DFT results

ZrBeSi in No. 187 by PBE -> formation energy from the elements -0.75 eV atom⁻¹
Ca2Fe3O8 in No. 5, species: O2, start: crystal by r2SCAN (remark: the crystal is unstable) -> O2 release energy -0.28 eV per molecule
TaOF3 (tantalum oxide trifluoride) in No. 71 by r²SCAN+rVV10 -> mass density 6.72 g/cc, signed distance to the hull of all other phases (positive above) 105 meV atom⁻¹, crystal binding energy relative to isolated atoms 6.11 eV atom⁻¹
In2TeS in Pmn21 by r²SCAN+rVV10 -> formation energy from the elements -0.51 eV atom⁻¹